NiFe₂ (space group I4/mmm); GGA-PBEsol; magnetic moment per atom 1.78 Bohr magnetons per atom
LaV₃SiBi (space group P6̄m2); r²SCAN; magnetic moment per atom 0.20 Bohr magnetons per atom
RuSnBaO₅ (space group P6̄m2); r²SCAN (remark: the magnetic order is undecided); magnetic moment per atom 0.12 Bohr magnetons per atom
GaLuO (space group P4₂/mmc); r²SCAN; magnetic moment per atom 0.00 Bohr magnetons per atom
ScTh₂CPO₂ (space group R3m); r²SCAN; magnetic moment per atom 0.00 Bohr magnetons per atom
B20 RuGe; r²SCAN; magnetic moment per atom 0.00 Bohr magnetons per atom
tetragonal WSi₂ (space group I4/mmm); r²SCAN; magnetic moment per atom 0.00 Bohr magnetons per atom
ZrSc₃Mg₂ON₅ (space group Pm); r²SCAN; magnetic moment per atom 0.00 Bohr magnetons per atom
Zr₅Sc₂O₁₀Se₂S (space group R3m); r2SCAN+rVV10; magnetic moment per atom 0.00 Bohr magnetons per atom
Ti₃MgO₄ (space group P1̄); r2SCAN+U; magnetic moment per atom 0.00 Bohr magnetons per atom
Ba2LaF7 (space group Immm); PBE0; magnetic moment per atom 0.00 Bohr magnetons per atom
BeCuO₂ (space group P4₂/mmc); r2SCAN+U+rVV10; magnetic moment per atom 0.00 Bohr magnetons per atom
AgGeF₃ (space group R3m); r²SCAN; magnetic moment per atom 0.00 Bohr magnetons per atom
orthorhombic CoYO₃; HSE; magnetic moment per atom 0.00 Bohr magnetons per atom
CuCrF8 (space group Cmcm); r2SCAN+U+rVV10 (remark: the magnetic order is undecided); magnetic moment per atom 0.10 Bohr magnetons per atom
Ti₂ZnTe₄ (space group Fd3̄m); r²SCAN; magnetic moment per atom 0.29 Bohr magnetons per atom